Computed values

Calculations on W_Al in AlN (spin state with total moment 3 μB for defect charge 0 and 4 μB for defect charge -1) with DD-r²SCAN (remark: the spin is unsure; such values missed their lab check) yield an emission width at 0 K (electron capture at charge 0) of 0.41 eV and an emission width at 0 K (hole capture at charge -1) of 0.49 eV.

With DD-r²SCAN, we obtain for V_C-O_C in diamond (C) (spin state with total moment 1 μB for defect charge +1 and 2 μB for defect charge 0) (remark: may be a broken-symmetry spin state; such values missed their lab check) an emission width at 0 K (electron capture at charge +1) of 0.22 eV and an emission width at 0 K (hole capture at charge 0) of 0.25 eV.

Calculations on O_i-V_Si in zinc blende Si0.5Ge0.5 [F-43m, No. 216] (ordered compound, not a random alloy, M_tot(q = -1) = 1 μB, M_tot(q = -2) = 0 μB) with r2SCAN (remark: the same atoms are lower as another defect; such values missed their lab check) yield an emission width at 0 K (hole capture at charge -2) of 0.10 eV.

With HISS, we obtain for P_i in GaP (spin magnetic moments of 0 and 1 μB in charge states +1 and 0, respectively, metastable in charge state +1) (remark: such values missed their lab check) an emission width at 0 K (electron capture at charge +1) of 0.12 eV and an emission width at 0 K (hole capture at charge 0) of 0.14 eV.

Calculations on Cu_Al in α-Al2O3 [R-3c, No. 167] (spin state with total moment 1 μB for defect charge -1 and 0 μB for defect charge -2) with HISS (remark: such values missed their lab check) yield an emission width at 0 K (electron capture at charge -1) of 0.64 eV and an emission width at 0 K (hole capture at charge -2) of 0.62 eV.

Calculations on Au on Si's site next to N on Si's site in diamond cubic Si [Fd-3m] (net spin 2 μB at charge 0 and 1 μB at charge -1) with HSE06 (remark: the spin is unsure; such values missed their lab check) yield an emission width at 0 K (electron capture at charge 0) of 0.10 eV and an emission width at 0 K (hole capture at charge -1) of 0.12 eV.

Calculations on P_Si-Mg_Si in quartz (SiO2) [P3_221, No. 154] (spin state with total moment 1 μB for defect charge 0 and 0 μB for defect charge -1) with DD-r²SCAN (remark: such values missed their lab check) yield an emission width at 0 K (electron capture at charge 0) of 0.72 eV and an emission width at 0 K (hole capture at charge -1) of 0.66 eV.

Calculations on W_Ti in rutile TiO2 (spin state with total moment 1 μB for defect charge +1 and 2 μB for defect charge 0) with HISS (remark: depends on the cell's size; the host also self-traps holes; such values missed their lab check) yield an emission width at 0 K (hole capture at charge 0) of 0.62 eV.